Calculated properties

DFT (PBEsol) gives the (11-20) surface of SrMgPd4Sn2 (space group R-3m) (9.0 Å film) a work function φ of 4.01 eV.
DFT (PBEsol) predicts that the (10-10) surface of BaSr (space group P-3m1) (7.4 Å film) has a work function φ of 2.46 eV.
r²SCAN+SOC gives the (001) surface plane of BaAuGa₂ (space group Cmcm, #63) (10.8 Å thin film) a work function φ of 3.10 eV.
DFT (r2SCAN) predicts that the (110) surface plane of Sc₃AgIn₂ (space group P4/mmm, #123) (9.5 Å thin film) has a work function φ of 3.86 eV.